Within rev-vdW-DF2, KGaSnS4 [No. 82] (remark: doubtful) is found to have a mh* (harmonic average over directions) of 2.481 m₀.

Within r²SCAN+SOC, Y2ZnAl [No. 38] is found to have an atomic volume of 24.2 Å³/atom.

Within vdW-DF, CaNb2O6 [No. 12] (+1% biaxial strain in the (001) plane) is found to have a strain-induced change in total energy of 1.862 meV/atom and a mean biaxial stress (tension positive) of 1.879 GPa.

Within r²SCAN+D4, B3 CaO is found to have a one-third of the trace of the high-frequency dielectric tensor of 3.089, an orientationally averaged refractive index in the long-wavelength limit of 1.758 and an extraordinary minus ordinary refractive index of 0.000. Experiment gives CaO (cubic, Fm-3m) a refractive index of 1.838 (at 589 nm, 298 K). Experiment gives CaO (rocksalt, Fm-3m) an electronic permittivity of 3.33.

Within HSE06 hybrid DFT, Cu2AlInSe4 [I-4] (remark: doubtful: it includes the strain energy of another functional's geometry) is found to have an E_f of -0.71 eV atom⁻¹.

Zr3Te5Se [R3] was studied in r²SCAN+D3(BJ), where its E_f equals -1.14 eV atom⁻¹.

Au2Ag2In3Sn5 [No. 42] was studied in r²SCAN+SOC, where its density of electronic states g(E) within roughly 0.4 eV on either side of the Fermi level equals 0.357 states/eV per atom and its ΔE_mix vs. P4/mmm AuAgIn4 and P4/mmm AuAgSn4 equals -9.349 meV/atom.

ScZrRh2 [No. 225] was studied in DFT (PBEsol) (remark: without LO-TO splitting), where its highest optical phonon frequency at Γ equals 245 1/cm.

Ge2C [No. 44] was studied in r2SCAN meta-GGA, where its atomic volume equals 15.0 Å³/atom.

MgPd5 [No. 65] (at 3 GPa) was studied in EAM (force field) (remark: without LO-TO splitting), where its highest optical phonon frequency at Γ equals 360 1/cm.

LaAgNiZn [R3m] was studied in r2SCAN meta-GGA, where its phonon-induced electrical resistivity parallel to the basal plane at 300 K equals 20.91 uOhm cm, its phonon-limited resistivity along the c axis at 300 K equals 53.92 uOhm cm, its λep equals 0.441 and its 300 K electron mean free path equals 5.578 nm.

PdAg7 [No. 225] (on the lattice of PdZn7) was studied in r2SCAN meta-GGA, where its calculated band gap Eg equals 0.00 eV.

Within DFT (PBEsol), B4PAs2Sb [No. 25] is found to have an atomic volume of 14.1 Å³/atom.

BaPbSe2 [No. 194] was studied in DFT-LDA, where its me* equals 0.21 m₀.

Within DFT (PBEsol), Mg3CdSe4 [No. 115] is found to have a frequency of the lowest Γ-point optical mode (negative values denote imaginary frequencies) of 44.35 1/cm.

TaZnAl2 [No. 119] (on the lattice of WZnAl2) was studied in r2SCAN meta-GGA, where its product of resistivity and electron mean free path in the ab plane equals 15.58 10⁻¹⁶ Ω m² and its bulk resistivity × MFP, c direction equals 13.57 10⁻¹⁶ Ω m².